Calculated properties

[DFT (r2SCAN)] monoclinic Pd5Ge in C2/m, No. 12, (001) surface, terminated by Pd over Pd and Ge: work function = 4.6 eV
[DFT (r2SCAN)] hexagonal Au2InGa2 in P63/mmc, No. 194, (10-11) surface, terminated by InGa over Au: work function = 4.2 eV